Simulation summary

orthorhombic iron disilicide, holes in the valence band / r2SCAN + spin-orbit coupling (remark: The undoped crystal's own electrons and holes change the coefficient by 10 μV/K or more up to 10¹⁹ per cm³ at 900 K, and the second set's often at heavier doping and lower temperature too. Those values hang on the gap, and on giving electrons and holes the same relaxation time. HSE06 gives these bands a gap of 1.60 eV) / Seebeck coefficient at 300 K (doping 1e+18 per cm³) 401 μV/K / Seebeck coefficient at 300 K (doping 1e+19 per cm³) 235 μV/K / Seebeck coefficient at 300 K (doping 1e+20 per cm³) 143 μV/K / Seebeck coefficient at 300 K (doping 1e+21 per cm³) 70 μV/K